HSE06 ΔSCF on r²SCAN geometries run on hafnium orthosilicate [I41/amd], substitutional lanthanum impurity at the hafnium site (La_Hf), charge -1, atom: O with 1 Si at 1.60 Å, 1 Hf at 2.14 Å and 1 La at 2.31 Å, 2.3 Å from the defect (remark: such values missed their lab check) finished: O 1s core-level binding energy shift from the defect-free crystal = -0.72 eV
PBE0-D3(BJ)//ωB97X-D3(BJ) run on gas-phase dissociative ionization e⁻ + AlMe(iBu) → AlMe + iBu⁺ (rearranged) + 2 e⁻ (remark: not checked against measurements) finished: thermodynamic threshold (T = 0 K) = 8.24 eV
DFT-r2SCAN run on amorphous InGaZnO4, O atom (bonded to 3 In and 1 Ga; 3.37 Å from the defect) at an O vacancy holding one H (charge +1; as H on metal; the missing O was bonded to 3 In and 1 Ga; nearest metals In at 2.1 Å, In at 2.2 Å, Ga at 2.3 Å, In at 2.3 Å and Ga at 3.3 Å) (remark: not checked against measurements; a learned potential made the glass; without the cell's charged background, about 0.2 eV higher per unit of positive charge; with the core hole its sign may differ) finished: ΔE_B(O 1s, initial state) with respect to the pristine-film O average = 0.54 eV, initial-state oxygen 1s core-electron binding energy minus that of the same atom without the defect = 0.08 eV
transition-state theory on r²SCAN+rVV10 run on bare Ru(0001) slab, reaction Hf(NMe2)4 → C8H23HfN4* + H* (by C-H scission; Hf(NMe2)4 = tetrakis(dimethylamido)hafnium) at a full inhibitor layer of (dimethylamino)trimethylsilane (bound by SiMe3(NMe2) → SiC5H14N* + ½ H2; 1.9 per nm²), less one molecule per cell,, 10 Pa gas pressure, 1.57 nm² cell (remark: not checked against measurements; an unconfirmed saddle; the inhibitors move aside, over an unknown barrier; with estimated vibrations) finished: log10(k_−1/s⁻¹) for the reverse step at 250 °C = 2.6, log10 of the reaction probability at 250 °C = 0.0
RPBE//rev-vdW-DF2 run on surface decomposition of SiBrI2* to SiBrI* + I* on the Si termination of tetragonal-phase WSi2(112) finished: transition-state energy relative to the adsorbed reactant = 0.03 eV
DFT-r2SCAN run on F on O's site in amorphous Ga-Zn oxide (Ga:Zn = 2:1), charge -1, as a fluoride ion, with two electrons trapped near it, with F bonded to Ga at 1.87 Å, Ga at 2.30 Å (remark: a learned potential made the glass) finished: highest harmonic wavenumber of the defect with the host atoms frozen = 429 cm-1, net Bader charge of that fluorine atom = -0.80 e
ωB97M-V//ωB97X-D3(BJ) run on gas-phase dissociative ionization e⁻ + RuCpH → RuH + Cp⁺ + 2 e⁻ (remark: not checked against measurements; unsure, as CCSD(T) disagrees) finished: thermodynamic threshold (T = 0 K) = 12.07 eV
r²SCAN + a Boltzmann size-effect model run on half-Heusler NiZnSb, (110) surface orientation, [1-10] transport direction, no grain boundaries, purely diffuse surface scattering (remark: not checked against measurements; its bulk resistivity comes from a calculation that missed its lab check) finished: 295 K resistivity of a 5 nm-thick film = 15.0 uOhm cm, 295 K resistivity of a 10 nm-thick film = 11.8 uOhm cm, 295 K resistivity of a 20 nm-thick film = 9.79 uOhm cm
HSE06 ΔSCF on r²SCAN+rVV10 geometries run on α-cristobalite SiO2(101) with 4.9 Q³ silanols/nm², C atom (in C4H11NSi; bonded to 2 H, N and C; one of 2 alike) of the adsorbed product of the step O-SiH2(NEt2)* + H → O-SiH(NEt2)* + H2 (earlier: SiH2(NEt2)2 binds at O-H and loses NEt2 as HNEt2), areal coverage of 0.61 per square nanometer (remark: not checked against measurements; the product may have lower forms) finished: core-level C 1s binding-energy shift (relative to C bonded to 2 H, N and C in gaseous SiH2(NEt2)2) = 0.00 eV
PBEsol on rescaled r²SCAN geometries run on additional O atom in a-Al60Ti40, in one cell, at the highest saddle of the easiest endless path, with nearby atoms Al 1.83, Ti 1.91, Ti 1.98, Al 2.00 Å away, without zero-point energy (remark: not checked against measurements; for H in metallic glasses such barriers are mostly above the measured ones; a learned potential made the glass) finished: activation energy for permeation per atom relative to triplet O2 gas = -2.96 eV, diffusion energy barrier = 2.07 eV
r²SCAN on HSE06 geometries run on C-type yttrium(III) oxide, substitutional nitrogen impurity at the oxygen site (N_O), charge 0, spin 1/2, about C1 symmetry, nucleus: N with 4 Y at 2.29 to 2.42 Å, part of the defect and with the most spin (remark: in a test radical the isotropic part was over 25% off the all-electron value) finished: ¹⁴N isotropic hyperfine coupling constant = 35.7 MHz, axial part b of the ¹⁴N hyperfine interaction (A∥ = a_iso + 2b) = 35.9 MHz
DFT-r2SCAN run on V_O filled by one H in amorphous Ga-Zn-O, Ga:Zn = 5:1, Ga–H configuration (1.54 Å), 2.33 Å between H and the closest O, charge state q = -1 (remark: a learned potential made the glass; this method's wavenumbers just missed their lab check) finished: wavenumber of the stiffest harmonic H mode = 2051 cm-1, Bader charge of the hydrogen atom = -0.42 e
scalar-relativistic ωB97M-V run on isolated system of one neutral tellurium atom and one neutral osmium atom, lowest state found, referenced to the free atoms (remark: not checked against measurements; lacks spin-orbit coupling, which matters here) finished: interaction energy ΔE_int at 1.2 Å = 131.0 eV, interaction energy ΔE_int at 1.3 Å = 85.69 eV, interaction energy ΔE_int at 1.4 Å = 54.98 eV, interaction energy ΔE_int at 1.5 Å = 34.41 eV, interaction energy ΔE_int at 1.6 Å = 20.94 eV, interaction energy ΔE_int at 1.8 Å = 6.452 eV
r²SCAN+rVV10//rev-vdW-DF2 run on reaction Co(acac)3(g) + Al(CH3CH(CH2)CH3)3(g) → CoAl(s) + 3 CH3C(CH2)CH3(g) + 3 CH3CCH(g) + 6 CO(g) + 6 H2(g), acac: acetylacetonate (remark: this method missed its lab check, putting depositions too far uphill) finished: ΔE_el for the reaction = 17.93 eV, thermodynamic driving force as ΔG of reaction at 200 °C, each gas at 1 bar = 4.25 eV, thermodynamic driving force as ΔG of reaction at 300 °C, each gas at 1 bar = 1.84 eV, thermodynamic driving force as ΔG of reaction at 400 °C, each gas at 1 bar = -0.57 eV
r²SCAN+rVV10 run on bare InP(110), Hf atom (bonded to 4 Cl, and to P of the surface) of intact adsorbed HfCl4, coverage 0.68 per nm² finished: shortest Hf-Cl bond distance = 2.34 Å, d_max(Hf–Cl) = 2.50 Å, d(Hf–P_surf) = 2.53 Å, vertical offset Δz from the highest non-H atom of the pre-adsorption surface = 1.9 Å
r²SCAN-D4//ωB97X-D3(BJ) run on gas-phase dissociation GaCl2(OMe) → GaCl(OMe) + Cl (remark: not checked against measurements) finished: 0 K bond dissociation energy = 4.13 eV
LAK on r²SCAN geometries run on amorphous In-Ga-Zn oxide (In:Ga:Zn = 1:1:4), Zn atom (neighbours O at 1.99, 2.01, 2.11, 2.12 and 2.30 Å; nearest metal Zn at 3.00 Å; 3.66 Å from the defect) at interstitial H (charge 0; as H on metal; nearest metals Zn at 1.7 Å, Zn at 1.8 Å, Ga at 3.1 Å, Ga at 3.2 Å and Zn at 3.7 Å) (remark: a learned potential made the glass; the structure isn't a minimum in HSE06; the isotropic part lacks core polarization; this form is never the stable one in HSE06) finished: Fermi contact term a_iso for ⁶⁷Zn = -6.6 MHz, ⁶⁷Zn hyperfine tensor eigenvalue closest to zero = -5.2 MHz, ⁶⁷Zn HFC tensor principal value of intermediate magnitude = -6.8 MHz, ⁶⁷Zn hyperfine principal value (largest in magnitude) = -7.7 MHz
HISS run on silicon dangling bond back-bonded to three nitrogen atoms near the interface of Si3N4 on polar Al0.25Ga0.75N faces, 1.0 Å into the amorphous Si3N4 from interface 2, the N face, (000-1), of Al0.25Ga0.75N against Si3N4, total charge 0, reaction: Si• + H2 → Si-H + H (remark: one path at one site in one model; the products have a lower arrangement; not checked against measurements) finished: activation energy of the reverse reaction = 0.17 eV, energy of reaction (final minus initial state) = 0.41 eV
DFT-HSE06 run on rock-salt yttrium bismuthide, crystal structure from r2SCAN (remark: without dispersion, so weakly bound layers or chains may lie too far apart) finished: Sharvin conductance per unit area through the (001) plane = 0.0843 ×10¹⁵ S/m², Sharvin conductance per unit area through the (110) plane = 0.0859 ×10¹⁵ S/m², Sharvin conductance per unit area through the (111) plane = 0.0874 ×10¹⁵ S/m²
LDA on r²SCAN+rVV10 geometries run on Sn in place of Ti at the 180° domain wall on (100) in tetragonal PbTiO3, with a and b clamped to SrTiO3, charge 0, defect at (0.5, 0.5, 0.5) of the non-polar parent's cell, one defect per 65 Å² of wall, wall moving held flat (remark: not checked against measurements; may not be converged with the cell's length) finished: domain-wall step barrier through the defect, easier direction = 0.233 eV, barrier to the wall stepping through the defect in the less favourable direction = 0.233 eV, overall energy barrier for the domain wall to pass the defect, easier direction = 0.471 eV, maximum cumulative energy rise as the domain wall passes the defect, harder direction = 0.473 eV, barrier to domain-wall motion in the defect-free reference, same wall area = 0.360 eV
DFT (LDA) run on perovskite-type SrTiO3 co-doped on the Ti sublattice with 1 Al and 1 Ta per 8 formula units, most stable configuration found, fully relaxed, Pm symmetry, pseudocubic a ≤ b ≤ c, clamped single-domain values at 0 K (remark: the same calculation in r2SCAN+rVV10 missed its lab check; functionals disagree over twofold along one direction; the cell is polar, so this may be a frozen ferroelectric's response; omits the quantum motion that keeps real SrTiO3 non-polar) finished: smallest eigenvalue of the static dielectric tensor = 131, intermediate principal value of the static permittivity tensor = 156, ε_static (largest eigenvalue) = 184
transition-state theory on HSE06-D3(BJ)//r²SCAN+rVV10 with a CCSD(T) cluster correction run on Si(111), with one H on each top Si atom, etch step (*Si)GeHCl2 → *SiH + GeCl2(g) (GeCl2 leaving), 1.15 nm² cell (remark: r2SCAN+rVV10 missed its lab check on barriers) finished: log10(k/s⁻¹) for barrier crossing at 25 °C = -15.8, log10(k/s⁻¹) for barrier crossing at 250 °C = -3.6, log10(k/s⁻¹) for barrier crossing at 600 °C = 3.0
RPBE//rev-vdW-DF2 run on dissociation of adsorbed N2H4 into adsorbed NH2NH and H on Cl-precovered Mo(110) (8.9 Cl atoms per nm²), surface cell area 1.12 nm² (remark: the layer rearranges into a higher form than its reference, and a lower one may exist; the barrier may be too high, as the path starts above the reactants' lowest state) finished: reverse activation energy relative to the separately adsorbed products = 1.43 eV
DD-PBE0 on r²SCAN geometries run on Ca interstitial in a-InGaZnO4, net charge +2, Fermi energy at midgap, cell average over ground-state sites (remark: not checked against measurements; a learned potential made the glass) finished: dissolution energy with respect to a free Ca atom = -8.22 eV
r²SCAN+rVV10 run on dimerized Ge(100)-(2×1) surface saturated with one H atom per dimer atom, reaction Ge-H* + SiH3Cl → Ge-SiH3* + HCl, 1.28 nm² supercell finished: final-state (FS) bond length of the new Si–Ge bond = 2.37 Å
harmonic transition-state theory on RPBE//rev-vdW-DF2 run on Rh(CH2CHCH2)(CO)* dissociation into Rh(CH2CHCH2)* and CO* on Rh(111) (remark: an earlier saddle may be higher) finished: log10 k_fwd (s⁻¹) at 200 °C = 10.4, log10 k_fwd (s⁻¹) at 300 °C = 10.8, log10 k_fwd (s⁻¹) at 400 °C = 11.1, log₁₀(k_−1/s⁻¹), reverse step, per site with θ = 1 for each reacting adsorbate, T = 300 °C = 11.1
ωB97M-V/SMD//B3LYP-D4 run on aqueous cleavage of the Si-Si bond of SiH2(OH)-SiH2BH3⁻ (a cluster model of boron-doped silicon) by HF2⁻, microsolvated by 3 extra waters, 1 mol/L etchant, associative route (remark: this method missed its lab check; continuum solvation is poor at so high a charge) finished: electronic part (gas phase) of the Gibbs activation barrier at 25 °C = 304.7 kJ/mol, ΔΔG‡_solv (continuum model, 25 °C) = -232.5 kJ/mol, zero-point energy contribution to the Gibbs free energy of activation at 25 °C = 3.5 kJ/mol, ΔH_therm contribution to ΔG‡(25 °C) = -4.1 kJ/mol, entropic contribution (−TΔS‡) to the Gibbs free energy of activation at 25 °C = 61.6 kJ/mol
transition-state theory on RPBE//r²SCAN+rVV10 run on otherwise clean Si(001)-(2×1) with a Ge top layer, reaction SnH2* → Sn* + H2(g) (elimination from an adsorbed fragment; the group's H leaves with one of its own H atoms) bridging the two atoms of one dimer (Ge and Ge), 2.36 nm² surface cell (remark: not checked against measurements; the surface rearranged as it relaxed) finished: log10 k_IS→TS (k in s⁻¹, IS = start of the path) at 400 °C = 7.4, log10 k_IS→TS (k in s⁻¹, IS = start of the path) at 600 °C = 8.7, log10 k_IS→TS (k in s⁻¹, IS = start of the path) at 800 °C = 9.5, log10 k_IS→TS (k in s⁻¹, IS = start of the path) at 1000 °C = 10.0
DFT-PBEsol run on Y,Ta-codoped polar orthorhombic ZrO2 (Pca2₁) with 6.25% Y and 6.25% Ta on the cation sites, Zr28Y2Ta2O64 SQS (one configuration), (001) film strained biaxially by 0%, collective polarization reversal with role reversal of polar and spacer layers (remark: not checked against measurements) finished: ferroelectric switching barrier = 35.9 meV per formula unit, end-point energy difference of the switching path (final minus initial) at fixed dopant arrangement = -1.8 meV per formula unit, ½ΔP on switching, c-axis component = 53.8 μC/cm2
rev-vdW-DF2 run on Ru–ring bond cleavage on Al-terminated RuAl(100) (Ru(cyclo[CCHCHCHCHCH])* → Ru* + cyclo[CCHCHCHCHCH]*) (remark: this method missed its lab check; only an estimate, as no saddle converged) finished: transition-state energy relative to the adsorbed reactant = 0.93 eV
r²SCAN-D4//rev-vdW-DF2 run on solid Zn(C9H16NO)2 (C9H16NO has SMILES CCCCN=C(C)C=C(C)[O-]), molecular solid, P-1, 2 f.u. per primitive cell (remark: the same calculation in rev-vdW-DF2 missed its lab check on differences between like compounds) finished: sublimation energy excluding zero-point and thermal contributions = 134.6 kJ/mol, molar sublimation enthalpy Δ_subH_m(298 K) = 130.5 kJ/mol, D4 London dispersion contribution to the sublimation energy (no vibrations) = 84.3 kJ/mol
B3LYP-D4/C-PCM run on Si-O hydrolysis by H2O (aqueous, HSQ cluster model SiH2(OSiH3)-OSiH3), pure water, 3 explicit water molecules added, via the associative pathway (remark: this method missed its lab check) finished: free energy rise between the two structures that determine the ωB97M-V barrier (25 °C) = 84.8 kJ/mol